Calculated properties

- non-crystalline InGaZnO₄ formed by cooling at 3 kelvin per picosecond, Zn atom (bonded to 5 O; 3.21 Å from the defect) at an O vacancy (charge +2; the missing O was bonded to 2 Ga and 1 Zn; nearest metals Ga at 1.9 Å, Zn at 1.9 Å, Ga at 2.0 Å, Zn at 3.2 Å and Zn at 3.3 Å): r²SCAN (remark: such values missed their lab check; a learned potential made the glass) electric quadrupole interaction constant C_Q(⁶⁷Zn) 19.0 MHz, electric-field-gradient (EFG) asymmetry η 0.17
- saturated AlN(101̄0) with one Al–NH₂ bond per topmost Al and one N–H bond per topmost N, band of the antisymmetric N-H stretch of weakly hydrogen-bonded NH2 bonded to Al (2 modes per cell) at the reacting site before the step N-H* + SiMe3(NMe2) → N-SiMe3* + HNMe2, in-plane cell area of 0.9 nm²: GGA-PBEsol mean bond distance of the stretching bonds 1.024 angstrom
- wurtzite GaN with Be on 25% of the cation sites and Hf on 25% of the cation sites, stress-free, one quasi-random Ga24Be12Hf12N48 cell, single domain: r²SCAN (remark: the same calculation in r2SCAN+rVV10 missed its lab check) d33 piezoelectric coefficient 10.5 pm/V, d31 piezoelectric coefficient -3.6 pm/V, d15 piezoelectric coefficient -0.2 pm/V, effective piezoelectric coefficient d33,f of a clamped film along c 7.27 pm/V
- AlN (wurtzite), Mg content 8.33% and Zr content 8.33% of cation sites, (0001) monodomain film, in-plane biaxial strain +1%, a single quasi-random Al₄₀Mg₄Zr₄N₄₈ configuration: r²SCAN (remark: the same calculation in r2SCAN+rVV10 missed its lab check) clamped-film piezoelectric coefficient d33,f along the film normal 7.58 pm/V
- interstitial O in amorphous In-Zn oxide (In:Zn = 5:1), at a site where it rests at charge 0 as a peroxide ion, with O bonded to In at 2.19 Å, In at 2.26 Å, In at 2.37 Å, and O bonded to In at 2.18 Å, Zn at 2.20 Å, In at 2.23 Å: HISS (remark: a learned potential made the glass; not checked against measurements, and a related check on crystals missed; a single hole may be bound too weakly; one site in one model; a lower form of another sort isn't counted) defect correlation energy U_eff -0.81 eV
- thermal AB-cycle ALD of MoSi₂ (A = MoF₆, B = SiH₄) on Si-terminated tetragonal MoSi₂(112), doses: 10 Pa for 2 s then 100 Pa for 10 s, with 5 s purges: a mean-field microkinetic model on rev-vdW-DF2 (worse than guessing on published processes) (remark: this model missed its lab check; some by-products' volatility is assumed; saturation is unsure, as dense layers rebuild the surface; self-limited growth, off the film's composition) net growth per cycle of molybdenum at a deposition temperature of 200 °C 0.85 atoms/nm², net growth per cycle of silicon at a deposition temperature of 200 °C 0.23 atoms/nm²
- polar orthorhombic (Pca21) HfO2 with Ce on 6.25% of the cation sites, (001) film at +1% biaxial strain, one quasi-random Hf30Ce2O64 cell, single domain, axis 1 the long one and 3 along the polarization as counted from fluorite: GGA-PBEsol (remark: not checked against measurements) elastic stiffness coefficient c44 (Voigt notation) 86 GPa, elastic stiffness coefficient c55 (Voigt notation) 79 GPa, elastic stiffness coefficient c66 (Voigt notation) 115 GPa
- pair of bare Pt(111) and, as its reference, amorphous HfO₂ with 6.7 OH/nm², initial uptake of MoO2Cl2 after the inhibitor butanethiol (100 Pa; a full layer wherever it stays), p_precursor = 10 Pa: transition-state theory on rev-vdW-DF2//r2SCAN+rVV10 (no better than guessing on published processes) (remark: this method missed its lab check on sticking probabilities; first steps on ideal surfaces, not a film's selectivity; one patch of a glass that a learned potential made; the limits are for a further step that takes 1 s or no time; this approach missed its lab check on selectivity; uptake on Pt(111) is rough) minimum log10 ratio of the uptake rate on Pt(111) to that on HfO₂ at 250 °C -26.6, upper bound on log10 of the uptake-rate ratio, Pt(111) to HfO₂, at 250 °C -12.4